Computed values

## B2 MnNi (Pm-3m), on the lattice of NiZn
GGA-PBEsol results
net magnetization: 2.1 μB per atom

## ZrGe (zirconium germanide) (Cmcm)
GGA-PBEsol results
formation energy per atom: -0.6 eV atom⁻¹

## Hg2ClI (I4mm)
GGA-PBEsol results
average volume per atom: 31 Å3/atom

## gamma-TiAl (P4/mmm), at 6 GPa
r2SCAN meta-GGA results
in-plane ρλ product: 8.241 10⁻¹⁶ Ω m²
out-of-plane (c-axis) ρλ product: 10.45 10⁻¹⁶ Ω m²

## SnCdO2 (tin cadmium oxide) (P4mm), on the lattice of SnZnO2
PBE+D3(BJ) results
me*: 0.34 m_e

## Sn2GeSi5 (Cm)
GFN1-xTB (tight binding) results
GH: 30.65 GPa
VRH-averaged elastic modulus E: 77.06 GPa
polycrystalline Poisson's ratio ν (Hill average): 0.257
empirically predicted hardness HV: 4.628 GPa
longitudinal sound velocity vl (polycrystalline): 4.937 km/s
S-wave velocity of the polycrystalline material: 2.823 km/s

## NaLiBa6N2 (sodium lithium barium nitride) (P-6m2), +3% biaxial strain in the (0001) plane, other dimensions held
RPBE results
density of states within about 0.2 eV of the Fermi energy: 0.685 states/eV per atom
E_strained − E_unstrained: 8.876 meV atom⁻¹
average in-plane normal stress (+ tensile, − compressive): 1.075 GPa

## tetragonal ZrO2
GGA-PBE results
calculated minimum direct band gap: 4.173 eV
experimental value: ZrO2 (tetragonal, P42/nmc): smallest direct gap = 5.87 eV (film, nanostructure, 5 nm layers in Al2O3 nanolaminate, Al2O3 absorption subtracted, optical transmission and reflection)

## Co2GePd2Si5 (P4mm), on the lattice of Co2AgPd2Si5
GGA-PBEsol results
density of states within about 0.2 eV of the Fermi energy: 0.612 states/eV per atom

## SrCa2F6 (strontium calcium fluoride) (P-3m1), -2.4% biaxial strain in the (0001) plane
GGA-PBEsol results
(0001) out-of-plane strain: 2.420 %

## SnGe3Te4 (R-3m), +2.4% biaxial strain in the (10-10) plane
GGA-PBEsol results
E_strained − E_unstrained: 9.475 meV atom⁻¹
average in-plane normal stress (+ tensile, − compressive): 2.301 GPa

## InCuO (indium copper oxide) (Cmme)
DFT-LDA results
unit-cell parameter a: 5.868 Å
b: 8.499 Å
c-axis length: 3.903 Å
density: 6.633 g/cc
average nearest-neighbor distance: 1.971 Å

## RuFe (Cmmm)
LDA (VWN) results
density of states within about 0.2 eV of the Fermi energy: 1.411 states/eV per atom
average band velocity magnitude at EF: 3.506 10⁵ m/s
electron spin polarization in an energy window around EF: -3.39 %
maximum spin magnetic moment on a single atom: 2.568 Bohr magnetons

## AgSrSCl (P4/nmm)
GGA-PBEsol results
me*: 0.27 m_e

## ScInN2 (scandium indium nitride) (P4/mmm)
GGA-PBE results
GH: 111.4 GPa
VRH-averaged elastic modulus E: 276.4 GPa
C11: 354.0 GPa
C12: 67.03 GPa
C13: 120.0 GPa

## MgSe2O5 (C2/c)
GGA-PBEsol results
formation energy per atom: -1.4 eV atom⁻¹

## Zr2Hf2CN2 (R3m), +0.75% biaxial strain in the (0001) plane
GGA-PBE results
density of states within about 0.2 eV of the Fermi energy: 0.461 states/eV per atom
E_strained − E_unstrained: 2.001 meV atom⁻¹
average in-plane normal stress (+ tensile, − compressive): 2.928 GPa

## InSbSe3 (R3m), at 4 GPa
r2SCAN meta-GGA results
density of states within about 0.2 eV of the Fermi energy: 0.355 states/eV per atom

## CuCs2AsBr6 (Fm-3m)
GGA-PBE results
calculated energy band gap: 0.2 eV

## Li2NiIn (F-43m), -1.2% biaxial strain in the (111) plane
SevenNet-0 (machine-learned potential) results
average volume per atom: 15 Å3/atom

## WMo3O12, sheet, +2% biaxial strain in its plane
DFT-LDA results
harmonic average of the effective mass of holes over crystal directions: 1.378 m_e

## PbTiO3 (lead titanium oxide) (P4mm), +3.6% biaxial strain in the (100) plane
HSE06 hybrid DFT results
calculated energy band gap: 2.8 eV

## GeSc2Te4 (I-4m2)
GGA-PBE results
minimum optical phonon frequency ω_min at the Γ point (imaginary modes negative): -29.25 cm-1

## ScPb2NbO6 (scandium lead niobium oxide) (Pmm2)
GGA-PBE results
remark: doubtful
me*: 0.96 m_e

## Li3V6O13 (C2/m)
PBE+U results
unit-cell parameter a: 12.01 Å
b: 3.994 Å
c-axis length: 10.35 Å
angle between the a and c axes of the conventional cell: 100.6 degrees

## Sn5Ge3O8 (P4mm), P4mm order with 17% unlike pairs
SevenNet-l3i5 (machine-learned potential) results
remark: doubtful: it includes the strain energy of another functional's geometry
formation energy per atom: -1.2 eV atom⁻¹

## Ge9Si (R3m), -1.5% biaxial strain in the (0001) plane
r2SCAN meta-GGA results
E_strained − E_unstrained: 6.242 meV atom⁻¹
average in-plane normal stress (+ tensile, − compressive): -3.026 GPa

## BiSbSeTe2 (R3m), at 6 GPa
PET-MAD-S 1.6+D3(BJ) (machine-learned potential) results
minimum optical phonon frequency ω_min at the Γ point (imaginary modes negative): 52.31 cm-1

## BiGa2AlP4 (bismuth gallium aluminum phosphide) (Pm)
DFT-LDA results
density of states within about 0.2 eV of the Fermi energy: 0.104 states/eV per atom

## Nb3MoRu5Co3 (Pmm2), +1% uniaxial strain along [001]
revTPSS results
density of states within about 0.4 eV of the Fermi energy: 1.027 states/eV per atom
E_strained − E_unstrained: 0.880 meV atom⁻¹
stress along the uniaxial loading direction (positive for tension): 2.183 GPa

## WVGeSi3 (Cm)
PET-MAD-S 1.6 (machine-learned potential) results
remark: without LO-TO splitting
highest-frequency Γ mode without LO–TO splitting: 415 cm-1

## InAlO3 (indium aluminum oxide) (Cc), +3% uniaxial strain along [010], other dimensions held
HSE06@PBE results
calculated energy band gap: 3.7 eV